Calculations on LaAlGe$_{2}$ [P$\bar{3}$m1, trigonal] with HSE06 hybrid DFT yield a volume of 23.0 Å³ per atom.
Calculations on CaPdSb$_{2}$O$_{6}$ [R3, rhombohedral] with DFT (PBEsol) yield a bulk modulus of 50 GPa.
Calculations on HfGeSe$_{4}$ [I4$_{1}$/a, tetragonal] with HSE12s yield a density of states within about 0.4 eV of the Fermi level of 0.121 states/eV per atom.
Calculations on BeZnSeTe [P3m1] (at 0.5 GPa) with r2SCAN meta-GGA yield a lattice constant a of 3.983 Å, a lattice constant c of 6.556 Å, a density of 5.178 g/cm³, a mean distance to the nearest neighbour of 2.342 Å, a shortest distance from Te to its first shell of neighbours of 2.449 Å and a longest distance from Te to its first shell of neighbours of 2.624 Å.
Calculations on MgZn$_{3}$S$_{2}$Se$_{2}$ [R3m, rhombohedral] (+1% uniaxial strain along [0001], other dimensions held) with BEEF-vdW yield an energy relative to the unstrained cell of 0.642 meV/atom and a uniaxial stress, positive in tension of 1.071 GPa.
With HSE06 hybrid DFT, we obtain for Mn2RhB2 [Cmmm] (+3% shear strain between [010] and [001]) a calculated band gap of 0.00 eV.
Calculations on H4PF [P-43m] with r2SCAN meta-GGA yield a highest zone-centre vibration of the computed cell of 2301 cm⁻¹.
With HSE06 hybrid DFT, we obtain for Na$_{2}$SrPbI$_{6}$ [R3, rhombohedral] a calculated smallest direct gap of 4.236 eV and a hole mass (harmonic mean over directions) of 1.756 m_e.
Calculations on Al$_{2}$AsSb [P$\bar{4}$m2, tetragonal] with DD-PBE0 yield a calculated band gap of 1.14 eV.
With HSE06 hybrid DFT, we obtain for YZr2N3 [I4/mmm] (+1% biaxial strain in the (001) plane, other dimensions held) a density of states within about 0.2 eV of the Fermi level of 0.204 states/eV per atom, an energy relative to the unstrained cell of 4.496 meV/atom and a mean in-plane stress, positive in tension of 5.522 GPa.
Calculations on VPtSi [P6$_{3}$/mmc, hexagonal] with HSE06 hybrid DFT yield a formation energy of -0.89 eV per atom.
Calculations on FrKI$_{2}$ [R$\bar{3}$m, rhombohedral] with DFT (PBEsol) yield an elastic constant C13 of 9.20 GPa, an elastic constant C33 of 15.39 GPa, an elastic constant C44 of 8.86 GPa, a Poisson's ratio (Hill average) of 0.300, a longitudinal speed of sound in a polycrystal of 2.023 km/s and a transverse speed of sound in a polycrystal of 1.081 km/s.